Computed values

Formula; Symmetry; Theory; Remark; Net magnetic moment [μB/atom]
LiLa2BiO6; P21/c; DFT-PBE; -; 0.00
AgHF3; Pnma; DFT (r2SCAN); -; 0.00
potassium hexafluoroniobate(V); F-43m; PBE0; -; 0.00
potassium hexafluoroarsenate(V); Fm-3m; PBE0; -; 0.00
Fe5Ir3; Im-3m; DFT (r2SCAN); -; 2.30
La2MgPdO6; R-3; r2SCAN+rVV10; -; 0.00
NH3Se2Br2; P-1; r2SCAN+D4; -; 0.00
KLu2AuO4; P-6m2; r2SCAN+rVV10; -; 0.00
K2CuRhCl6; Fm-3m; r2SCAN+rVV10; -; 0.00
Y4CI5; C2/m; r2SCAN+rVV10; -; 0.00
NaVP2S6; Fdd2; DFT (r2SCAN); -; 0.20
MnFeO3(OH); C2/m; r2SCAN+rVV10; -; 0.29
Na2PdH6; P4_2/mnm; DFT (r2SCAN); -; 0.00
matlockite-type europium(II) fluoride bromide; -; DFT (r2SCAN); the magnetic order is undecided; 2.33
CsAu2As; Pnma; DFT (r2SCAN); -; 0.00
RbFe2F6; I4_1; DFT (r2SCAN); -; 0.00